{"formula": "YPt2Ge2", "sg": "I4/mmm", "xc": "r2SCAN", "E_f [eV atom⁻¹]": -0.86}